First-principles data

1. vacancy-compensated Fe-doped HfO₂ (monoclinic, P21/c) with 18.8% Fe on cation sites and 4.69% vacancies on O sites, fully relaxed Hf₂₆Fe₆O₆₁ supercell, one special quasi-random structure: r²SCAN+rVV10 effective CN of Fe 5.1, average length of bonds to Fe 2.000 Å, effective CN of Hf 6.5, average length of bonds to Hf 2.114 Å, effective CN of O 3.3, average length of bonds to O 2.095 Å
2. Fe-doped Pbcn HfO₂ (12.5 cat.% Fe) with compensating O vacancies on 3.12% of O sites, fully relaxed Hf₂₈Fe₄O₆₂ supercell, one special quasi-random structure: r²SCAN+rVV10 effective CN of Fe 5.0, average length of bonds to Fe 1.974 Å, effective CN of Hf 5.7, average length of bonds to Hf 2.075 Å, effective CN of O 2.9, average length of bonds to O 2.064 Å
3. vacancy-compensated Fe-doped ZrO₂ (monoclinic, P21/c) with 18.8% Fe on cation sites and 4.69% vacancies on O sites, fully relaxed Zr₂₆Fe₆O₆₁ supercell, one special quasi-random structure: r²SCAN+rVV10 (remark: an electronic state is unsure) effective CN of Fe 5.0, average length of bonds to Fe 1.997 Å, effective CN of Zr 6.5, average length of bonds to Zr 2.129 Å, effective CN of O 3.3, average length of bonds to O 2.106 Å
4. vacancy-compensated Fe-doped ZrO₂ (monoclinic, P21/c) with 12.5% Fe on cation sites and 3.12% vacancies on O sites, fully relaxed Zr₂₈Fe₄O₆₂ supercell, one special quasi-random structure: r²SCAN+rVV10 effective CN of Fe 5.3, average length of bonds to Fe 2.020 Å, effective CN of Zr 6.6, average length of bonds to Zr 2.134 Å, effective CN of O 3.4, average length of bonds to O 2.120 Å